Calculated properties

SnTe (tin telluride) in #62 by r2SCAN+rVV10 -> lattice thermal conductivity along the a axis at room temperature from the Boltzmann transport equation with r2SCAN 0.68 W/(m·K), κ_lat,b (300 K, BTE, r2SCAN) 2.11 W/(m·K), κL,c(300 K) from DFT (r2SCAN) + phonon BTE 1.33 W/(m·K), Λ50 at room temperature (phonon BTE, r2SCAN) 9.8 nm, lattice contribution to the thermal conductivity at room temperature (directional average, single isotope per element, r2SCAN + BTE) 1.40 W/(m·K), proportion of heat-carrying phonon scattering due to four-phonon interactions in an r2SCAN BTE calculation at room temperature 24.0 %; vs measured: SnTe (Fm-3m): thermal conductivity = 9.1 W/(m K) (300 K)
CuGd3O6 in #2 by r²SCAN -> rigidity modulus 58 GPa, E 153 GPa
BeCu2GeTe4 in #82 by perturbation theory (r2SCAN) -> AMSET input high-frequency relative permittivity 14.0
TiGe2O6 in P42/mnm by DD-r2SCANH with spin-orbit coupling -> DD-r²SCANH direct–fundamental gap difference Eg,dir − Eg 0.00 eV
InNi4Sb in #63 by r2SCAN+rVV10 -> theoretical VBM–CBM gap 0.00 eV
Ba3Mn2O8 (barium manganate(V)) in #166, gap: own, wavelength: 589, thickness: 500 by r2SCAN+U with independent particles and r2SCAN+U's gap, at long wavelengths -> static refractive index in the independent-particle approximation 2.15, static birefringence Δn (IPA) 0.039
pseudobrookite-type cobalt dititanate by HSE06 (remark: with a line 89% as strong at 171 cm⁻¹) -> frequency of the highest-intensity Raman-active mode at the HSE06 level 793 1/cm
LiBi3S5 in C2/m by r2SCAN+rVV10 -> mass per unit volume 6.14 g cm⁻³, energy relative to the most stable decomposition products -2 meV per atom, cohesion energy 3.36 eV atom⁻¹
Al3Au7Ca2 in #10 by r2SCAN with the coupling to phonons -> r2SCAN Sommerfeld coefficient 19.24 mJ/(mol K²)
LaSiBO5 in P31 by r²SCAN -> lattice thermal conductivity along the a axis at room temperature from the Boltzmann transport equation with r2SCAN 3.07 W/(m·K), κ_lat,b (300 K, BTE, r2SCAN) 3.07 W/(m·K), κL,c(300 K) from DFT (r2SCAN) + phonon BTE 5.30 W/(m·K), Λ50 at room temperature (phonon BTE, r2SCAN) 31.6 nm, lattice contribution to the thermal conductivity at room temperature (directional average, single isotope per element, r2SCAN + BTE) 3.84 W/(m·K), proportion of heat-carrying phonon scattering due to four-phonon interactions in an r2SCAN BTE calculation at room temperature 6.6 %
InO in Pm-3m by r²SCAN -> E_form -0.46 eV atom⁻¹
Tc2N in #194, gap: HSE06, wavelength: 365, period: 100, width: 30, height: 150 by Meep, on PBEsol -> polarization extinction ratio (PER) of the wire grid at 365 nm 43.7 dB, optical transmission through the wire-grid polarizer (WGP) at 365 nm 63 %
TaScSr2O6 in #14 by r2SCAN with the gap of HSE06, with independent particles -> k (film, λ = 365 nm) 0.00, real part of the film's complex refractive index at 365 nm 2.12
Sr2GaSbO6 in I4/m by r2SCANh -> εs 17.0; vs measured: Sr2GaSbO6 (tetragonal): static permittivity = 12.7 (at 1 MHz)
Gd3As2Te in #12, temperature: 300, mass of: Te, mass: 74.9 by Boltzmann equation in r2SCAN, with Te's mass set to 74.9 -> mean phonon Γ/ω at room temperature (r2SCAN BTE, atomic mass of one species altered) 0.65 %, share of κ_lat due to interband phonon tunnelling at room temperature (r2SCAN, Boltzmann equation, mass substitution on one element) 1.66 %, four-phonon scattering fraction for heat-carrying modes at room temperature from the Boltzmann transport equation with r2SCAN and an altered atomic mass for one element 5.7 %, Λ50 at room temperature (phonon BTE, r2SCAN, mass of one element changed) 94.8 nm
Zn2SiSe4 in #121, temperature: 600, carriers: holes, doping: 19 by r²SCAN -> AMSET peak σS² along the most favorable axis divided by σS² along the least favorable axis at equal p-type doping and 600 K 1.5, ZT_max (p-type, T = 600 K, κph assumed) 0.62, hole deformation potential 1.0 eV, AMSET input high-frequency relative permittivity 6.2